Calculated properties

| Compound | Case | Functional | Remark | Mean F-Hf ICOHP (added F bonded to 1 Hf) [eV] | Mean F-Hf bond order ICOBI (added F bonded to 1 Hf) |
|---|---|---|---|---|---|
| surface obtained by adsorbing 7.5 HF per nm² on bare a-HfO2 | 1.20 nm² cell | r2SCAN+rVV10 | a rebuilt layer, which a real surface needn't reach; from a provisional projection; one patch of a glass that a learned potential made | -6.18 | 0.69 |